Formula  Symmetry  Functional  E_form [eV atom⁻¹]
orthorhombic CuGeO3  Pmma  DFT (PBEsol)  -1.21